Calculated properties

r²SCAN run on P42/nmc-phase ZrO₂ with 6.25% Al and 6.25% Sc cation substitution, compensated by vacancies on 3.12% of the O sites, stress-free, one quasi-random Zr28Al2Sc2O62 cell (remark: not checked against measurements; the tetragonal cell is distorted, and is tetragonal only on average) finished: short lattice constant of the pseudocubic cell = 5.087 angstrom, intermediate pseudocubic lattice constant = 5.093 angstrom, longest pseudocubic axis = 5.174 angstrom
DFT-LDA run on P21/c ZrO₂ with 6.25% of the cations replaced by Y and 6.25% by Nb, clamped to the polar phase's (001) plane at 0% biaxial strain, in its own lowest orientation, one quasi-random Zr28Y2Nb2O64 cell (remark: not checked against measurements) finished: short lattice constant of the pseudocubic cell = 5.023 angstrom, intermediate pseudocubic lattice constant = 5.217 angstrom, longest pseudocubic axis = 5.236 angstrom
DFT-LDA run on cation–anion co-doped tetragonal HfO₂ (P42/nmc) with La on 6.25% of cation sites and F on 3.12% of anion sites, stress-free, one quasi-random Hf30La2O62F2 cell (remark: not checked against measurements) finished: short lattice constant of the pseudocubic cell = 5.044 angstrom, intermediate pseudocubic lattice constant = 5.064 angstrom, longest pseudocubic axis = 5.131 angstrom
HSE run on tetragonal (P42/nmc) ZrO2 with Ba on 3.12% of the cation sites and Ta on 6.25% of the cation sites, stress-free, one quasi-random Zr29Ta2BaO64 cell (remark: not checked against measurements; the tetragonal cell is distorted, and is tetragonal only on average) finished: short lattice constant of the pseudocubic cell = 5.109 angstrom, intermediate pseudocubic lattice constant = 5.118 angstrom, longest pseudocubic axis = 5.315 angstrom
GGA-PBEsol run on P21/c HfO₂ with 6.25% of the cations replaced by La and 6.25% by Nb, clamped to the polar phase's (001) plane at 0% biaxial strain, in its own lowest orientation, one quasi-random Hf28La2Nb2O64 cell (remark: not checked against measurements) finished: short lattice constant of the pseudocubic cell = 5.056 angstrom, intermediate pseudocubic lattice constant = 5.252 angstrom, longest pseudocubic axis = 5.284 angstrom
GGA-PBEsol run on non-polar orthorhombic HfO₂ (space group Pbcn) co-doped with 6.25 cat.% Y and 6.25 cat.% Nb, stress-free, one quasi-random Hf28Y2Nb2O64 cell (remark: not checked against measurements) finished: short lattice constant of the pseudocubic cell = 4.922 angstrom, intermediate pseudocubic lattice constant = 5.204 angstrom, longest pseudocubic axis = 5.718 angstrom
r²SCAN+rVV10 run on tetragonal (P42/nmc) Hf0.5Zr0.5O2 with Gd on 6.25% of the cation sites and Ta on 6.25% of the cation sites, stress-free, one quasi-random Hf14Zr14Gd2Ta2O64 cell (remark: not checked against measurements) finished: short lattice constant of the pseudocubic cell = 5.081 angstrom, intermediate pseudocubic lattice constant = 5.090 angstrom, longest pseudocubic axis = 5.203 angstrom
r²SCAN+rVV10 run on P42/nmc tetragonal HfO₂, Ca on 3.12% of cation sites, compensating O vacancies on 1.56% of O sites, clamped to the polar phase's (111) plane at -3% biaxial strain, in its own lowest orientation, one quasi-random Hf31CaO63 cell (remark: not checked against measurements; the tetragonal cell is distorted, and is tetragonal only on average) finished: short lattice constant of the pseudocubic cell = 5.107 angstrom, intermediate pseudocubic lattice constant = 5.110 angstrom, longest pseudocubic axis = 5.246 angstrom